## PrAlO3 (space group R-3c)
DFT (PBE) results
remark: 4f moments left out
net spin moment: 0.00 μB/atom

## Ti$_5$Si$_3$C (space group P6$_3$/mcm)
DFT (PBE) results
net spin moment: 0.00 μB/atom

## Ti$_3$Ta$_6$C$_7$Br$_2$ (space group P3m1)
DFT (r2SCAN) results
net spin moment: 0.00 μB/atom

## HfOsPtSi (space group C2/m)
DFT (r2SCAN) results
net spin moment: 0.00 μB/atom

## CsAgBr$_3$ (space group Pm$\bar{3}$m)
DFT (r2SCAN) results
net spin moment: 0.00 μB/atom

## spinel mercury chromium selenide
DFT (PBE) results
net spin moment: 0.86 μB/atom
measured: saturation moment per atom = 0.8 μB (spinel)

## Li$_3$FePdO$_5$ (space group P2$_1$/m)
r2SCAN+U results
net spin moment: 0.00 μB/atom

## SrSnN2 (space group I-42d)
DFT (r2SCAN) results
net spin moment: 0.00 μB/atom

## γ-platinum tetraiodide
r2SCAN+rVV10 results
net spin moment: 0.00 μB/atom

## TlYbS2 (space group R-3m)
DFT (r2SCAN) results
net spin moment: 0.00 μB/atom

## LiHgVO$_4$ (space group Cmcm)
DFT (r2SCAN) results
net spin moment: 0.00 μB/atom

## PbFeBr$_4$ (space group C2/m)
r2SCAN+rVV10 results
net spin moment: 0.00 μB/atom

## Co (cobalt metal) (space group P6$_3$/mmc)
DFT (r2SCAN) results
net spin moment: 1.82 μB/atom
measured: Co (phase not stated): saturation moment per atom = 1.71 μB (ground state)

## P4S12 (space group P1)
r2SCAN+D4 results
net spin moment: 0.00 μB/atom

## KAg$_2$Br$_3$ (space group P$\bar{4}$m2)
r2SCAN+rVV10 results
net spin moment: 0.00 μB/atom

## antiperovskite Ca3BiN (space group Pm-3m)
hybrid DFT (HSE06) results
net spin moment: 0.00 μB/atom

## Ga$_2$Ge$_2$Se (space group I4$_1$/amd)
DFT (r2SCAN) results
net spin moment: 0.00 μB/atom

## VCo$_3$B$_2$ (space group P6/mmm)
DFT (r2SCAN) results
net spin moment: 0.12 μB/atom

## Y$_6$NiZnSn (space group Immm)
DFT (r2SCAN) results
net spin moment: 0.00 μB/atom

## Ba2TiReO6 (space group P63mc)
DFT (r2SCAN) results
net spin moment: 0.00 μB/atom

## W$_2$O$_4$NCl (space group Pm)
r2SCAN+D4 results
net spin moment: 0.00 μB/atom

## Pa2Rh2Sn (space group P4/mbm)
DFT (r2SCAN) results
net spin moment: 0.00 μB/atom

## Ag$_2$HgO$_2$ (space group I4$_1$/a)
DFT (r2SCAN) results
net spin moment: 0.00 μB/atom

## Ca$_9$Ag$_2$Zn$_7$ (space group Pmmm)
DFT (r2SCAN) results
net spin moment: 0.00 μB/atom

## CsRhF$_4$ (space group P4/mbm)
r2SCAN+rVV10 results
net spin moment: 0.00 μB/atom

## BeSiN2 (space group Pca21)
hybrid DFT (HSE06) results
net spin moment: 0.00 μB/atom

## KMnCrTe$_2$ (space group P4$_2$/mmc)
r2SCAN+rVV10 results
net spin moment: 0.00 μB/atom

## NiCN$_2$ (nickel cyanamide) (space group P6$_3$/mmc)
DFT (PBE) results
net spin moment: 0.00 μB/atom

## Li$_5$CN$_3$ (space group Cm)
DFT (r2SCAN) results
net spin moment: 0.00 μB/atom

## ordered Ba$_{0.25}$Ca$_{0.75}$O (space group Pm$\bar{3}$m)
DFT (r2SCAN) results
net spin moment: 0.00 μB/atom

## ZnAuF$_5$ (space group P$\bar{1}$)
DFT (r2SCAN) results
net spin moment: 0.00 μB/atom

## T12-elemental silicon
LAK results
net spin moment: 0.00 μB/atom